Computed values

crystal & symmetry & system & method & remark & result & expt. \\
\hline
AgNaZnSiTe4 & I-4 & - & DFT-PBEsol & - & lowest optical phonon at the zone centre (negative if imaginary) 30.94 cm⁻¹ & - \\
tetragonal Mg$_{2}$Ni & I4/mcm & - & PET-OMat-S (machine-learned potential) & - & lowest optical phonon at the zone centre (negative if imaginary) 57.10 cm⁻¹ & - \\
tetragonal HfTiGe & P4/nmm & - & PET-MAD-S 1.6 (machine-learned potential) & - & lowest optical phonon at the zone centre (negative if imaginary) 81.77 cm⁻¹ & - \\
orthorhombic La$_{6}$SnPb$_{2}$ & Amm2 & - & SevenNet-l3i5 (machine-learned potential) & doubtful & lowest optical phonon at the zone centre (negative if imaginary) 34.56 cm⁻¹ & - \\
MnCo4Al2Cd & Pmmm & - & DFT-PBEsol & - & lowest optical phonon at the zone centre (negative if imaginary) 73.78 cm⁻¹ & - \\
tetragonal CuAlBr$_{4}$ (copper(I) tetrabromoaluminate) & I-4 & - & DFT-PBEsol & - & lowest optical phonon at the zone centre (negative if imaginary) 42.64 cm⁻¹; mean electronic relative permittivity 3.679; long-wavelength refractive index (mean over directions) 1.918; birefringence (extraordinary less ordinary index) 0.052 & - \\
Mg2NaAlSe4 & I-42m & - & MACE-MPA-0+D3(BJ) (machine-learned potential) & doubtful: it relaxed to a cell whose proportions differ from the given one's by over 8% & lowest optical phonon at the zone centre (negative if imaginary) 67.43 cm⁻¹ & - \\
tetragonal CaLiSb$_{2}$ & I4/mmm & - & PET-OMAD-S (machine-learned potential) & doubtful: it relaxed to a cell whose proportions differ from the given one's by over 8% & lowest optical phonon at the zone centre (negative if imaginary) -25.56 cm⁻¹ & - \\
rhombohedral Ti$_{4}$Ir$_{2}$Co & R-3m & - & PET-OMat-S (machine-learned potential) & - & lowest optical phonon at the zone centre (negative if imaginary) 87.37 cm⁻¹ & - \\
hexagonal Ti$_{2}$PBi & P6$_{3}$/mmc & - & DFT (LDA) & - & lowest optical phonon at the zone centre (negative if imaginary) 73.63 cm⁻¹ & - \\
NdSBr & P4/nmm & - & DFT-PBEsol & - & lowest optical phonon at the zone centre (negative if imaginary) 58.79 cm⁻¹ & - \\
CdSnZn2Te4 & I-4 & - & PET-MAD-S 1.6 (machine-learned potential) & - & lowest optical phonon at the zone centre (negative if imaginary) 29.60 cm⁻¹ & - \\
monoclinic C$_{2}$H$_{12}$Ga$_{2}$N$_{2}$ & P2$_{1}$/c & at p = 4 GPa & PET-OMat-S+D3(BJ) (machine-learned potential) & - & lowest optical phonon at the zone centre (negative if imaginary) 50.43 cm⁻¹ & - \\
rhombohedral Ga$_{4}$AlBN$_{6}$ & R3 & - & DFT-PBEsol & - & lowest optical phonon at the zone centre (negative if imaginary) 160.1 cm⁻¹; mean electronic relative permittivity 5.536; long-wavelength refractive index (mean over directions) 2.353; birefringence (extraordinary less ordinary index) 0.066 & - \\
Mg2SnHg2S5 & R3m & - & MACE-MPA-0 (machine-learned potential) & - & lowest optical phonon at the zone centre (negative if imaginary) -71.18 cm⁻¹ & - \\
hexagonal SrCuBi & P-6m2 & - & hybrid DFT (HSE06) & - & lowest optical phonon at the zone centre (negative if imaginary) 71.79 cm⁻¹ & - \\
monoclinic Cs$_{2}$UO$_{2}$Cl$_{4}$ (cesium uranyl chloride) & C2/m & - & DFT-PBEsol & - & lowest optical phonon at the zone centre (negative if imaginary) 31.70 cm⁻¹; mean electronic relative permittivity 2.990; long-wavelength refractive index (mean over directions) 1.729 & refractive index 1.608 (at 589 nm, least principal value) \\
tetragonal YAg$_{2}$Ga$_{2}$ & I4/mmm & - & DFT-PBEsol & - & lowest optical phonon at the zone centre (negative if imaginary) 73.66 cm⁻¹ & - \\
TaMnNi2 & P4/mmm & - & DFT (r2SCAN) & - & lowest optical phonon at the zone centre (negative if imaginary) 147.2 cm⁻¹ & - \\
monoclinic Sn$_{4}$C$_{5}$ & C2/m & - & SevenNet-l3i5 (machine-learned potential) & - & lowest optical phonon at the zone centre (negative if imaginary) 80.63 cm⁻¹ & - \\
hcp copper & - & - & DFT-PBEsol & - & lowest optical phonon at the zone centre (negative if imaginary) 112.1 cm⁻¹ & - \\
tetragonal Rh$_{2}$AgCu$_{3}$ & P4/mmm & - & hybrid DFT (HSE06) & doubtful & lowest optical phonon at the zone centre (negative if imaginary) 75.77 cm⁻¹ & - \\
tetragonal Hf$_{8}$Ru$_{3}$Ni & P4/mmm & - & DFT-PBEsol & - & lowest optical phonon at the zone centre (negative if imaginary) 32.84 cm⁻¹ & - \\
Pb2NiF6 & P-3m1 & - & PBEsol+U & - & lowest optical phonon at the zone centre (negative if imaginary) -146.2 cm⁻¹ & - \\
monoclinic InGaNAs & Cm & - & PET-OMat-S (machine-learned potential) & - & lowest optical phonon at the zone centre (negative if imaginary) 49.06 cm⁻¹ & - \\
triclinic C$_{10}$H$_{8}$Cl$_{2}$F$_{2}$N$_{2}$Pt & P-1 & - & PET-OMAD-S+D3(BJ) (machine-learned potential) & - & lowest optical phonon at the zone centre (negative if imaginary) 64.04 cm⁻¹ & - \\
C4H6O2Se2 & P-1 & - & PET-OMAD-S+D3(BJ) (machine-learned potential) & - & lowest optical phonon at the zone centre (negative if imaginary) 50.41 cm⁻¹ & - \\
tetragonal TiRuPtAl & I-4m2 & - & hybrid DFT (HSE06) & - & lowest optical phonon at the zone centre (negative if imaginary) 136.6 cm⁻¹ & - \\
tetragonal HfZrSn$_{2}$O$_{8}$ & P422 & - & PET-OMat-S (machine-learned potential) & - & lowest optical phonon at the zone centre (negative if imaginary) -53.02 cm⁻¹ & - \\
half-Heusler YNiBi & - & (001) biaxial strain, ε$_{∥}$ = +2%, ε$_{⊥}$ = 0 & optB88-vdW & - & lowest optical phonon at the zone centre (negative if imaginary) 135.1 cm⁻¹ & - \\
monoclinic HfVPtS$_{6}$ & Cm & - & rVV10 & - & lowest optical phonon at the zone centre (negative if imaginary) 57.48 cm⁻¹ & - \\
ZrNiPdSi2 & I-4m2 & - & hybrid DFT (HSE06) & - & lowest optical phonon at the zone centre (negative if imaginary) 106.5 cm⁻¹ & - \\